DFT results

Nb2VRh (space group #123) was studied in SG4, where its volume per atom equals 15.4 A^3/atom.

Ca2Mn4N2AsP (space group Amm2) was studied in r²SCAN (remark: not the ground state; doubtful), where its volume per atom equals 14.2 A^3/atom.

Ca2CN2O (space group #166) was studied in HSE06, where its volume per atom equals 14.1 A^3/atom.

ordered Sn0.375Ge0.25Si0.375 (space group #156) (external pressure of 1.5 GPa) was studied in PBEsol, where its volume per atom equals 25.1 A^3/atom.